[r2SCAN meta-GGA] wurtzite AlN with Ga on 8.33% of the cation sites and Y on 8.33% of the cation sites, stress-free, one quasi-random Al40Ga4Y4N48 cell, single domain (remark: the same calculation in r2SCAN+rVV10 missed its lab check): piezoelectric strain constant d33 = 6.3 pm/V, piezoelectric strain constant d31 = -2.6 pm/V, piezoelectric strain constant d15 = -3.5 pm/V, clamped-film piezoelectric coefficient d33,f along c = 4.53 pm/V
[scalar-relativistic r2SCAN] an isolated pair of neutral Al and Cs atoms, lowest electronic state found, relative to the separate atoms (remark: not checked against measurements): interaction energy at a separation of 2 Å = 4.433 eV, interaction energy at a separation of 2.2 Å = 1.974 eV, interaction energy at a separation of 2.4 Å = 0.648 eV, interaction energy at a separation of 2.6 Å = -0.074 eV, interaction energy at a separation of 2.8 Å = -0.457 eV
[LAK on r2SCAN geometries] a-InGaZnO₄ (cooling rate 270 K/ps), O atom (bonded to 3 In and 1 Ga; 2.59 Å from the defect) at an O vacancy (charge 0; the missing O was bonded to 2 In, 1 Ga and 1 Zn; nearest metals Zn at 1.8 Å, In at 1.9 Å, In at 2.7 Å, Ga at 3.3 Å and Ga at 3.5 Å) (remark: such values missed their lab check; a learned potential made the glass; includes a lasting rearrangement of the glass): C_Q (e²qQ/h) of ¹⁷O = 2.58 MHz
[LAK on r2SCAN geometries] a-InGaZnO (In:Ga:Zn = 4:1:1), O atom (bonded to 3 In and 1 Zn; 2.44 Å from the defect) at an O vacancy (charge +2; the missing O was bonded to 3 In and 1 Zn; nearest metals In at 2.4 Å, In at 2.6 Å, Zn at 2.6 Å, In at 2.7 Å and In at 3.3 Å) (remark: such values missed their lab check; a learned potential made the glass): C_Q (e²qQ/h) of ¹⁷O = 2.21 MHz
[r2SCAN molecular dynamics] clean Cu(111), one impact of a neutral 25 eV Ar atom, incident along the normal, on a line that passes 0.71 Å from Cu at the top and 1.90 Å from Cu at the top, slab at 0 K (remark: one trajectory, not a mean): maximum Ar penetration depth (measured from the highest target atom, negative above it) = -0.90 Å, shortest distance reached between the projectile and any copper atom = 1.45 Å, maximum Cu recoil energy in the slab = 12.65 eV
[LAK on r2SCAN geometries] In₂O₃ in the amorphous state, O atom (bonded to 4 In at 2.14 to 2.24 Å), defect-free, quenched sample 1 (remark: such values missed their lab check; a learned potential made the glass): C_Q (e²qQ/h) of ¹⁷O = -1.60 MHz
[PBEsol ΔSCF on HSE06 geometries] Si₃N₄/Si(001) interface, N atom (bonded to 3 Si at 1.69 to 1.85 Å; 3.3 Å from the defect's centre; 2.0 Å into the amorphous Si3N4 from the interface) at interstitial H (charge -1; 1.1 Å into the amorphous Si3N4 from the interface) in a stack (remark: atoms' shifts narrowly missed their lab check; one small model of the interface): XPS binding-energy shift of N 1s from the same atom's defect-free value = -0.87 eV, N 1s chemical shift due to initial-state effects, relative to the same atom in the defect-free system = -0.72 eV, N 1s chemical shift due to final-state effects, relative to the same atom in the defect-free system = -0.15 eV
[RPBE//rev-vdW-DF2] reaction Ru(dmbd)(CO)3* → Ru(CO)3* + dmbd* on Ru(0001), dmbd: 2,3-dimethylbutadiene (remark: this method puts whole depositions too far uphill; a ligand is bound by another atom than usual): ΔE_rxn (species adsorbed separately) = -0.50 eV